DFT results

PBE0-D3(BJ)/SMD//B3LYP-D4 run on HBr + Ga(OH)2(PH2)(H2O) reaction yielding PH3 + GaBr(OH)2(H2O) in water, solutes in molecular (undissociated) form, 1 M in pure water, implicit solvation only (remark: checked against only a few measurements) finished: Δ_rG(25 °C) = -86.5 kJ mol⁻¹
PBE0-D3(BJ)/SMD//B3LYP-D4 run on aqueous HF + Sn(OH)3(OSi(OH)3) reaction that gives Si(OH)4 + SnF(OH)3, solutes in molecular (undissociated) form, 1 M in pure water, implicit solvation only (remark: checked against only a few measurements; the continuum hydrates HF too weakly) finished: Δ_rG(25 °C) = -28.9 kJ mol⁻¹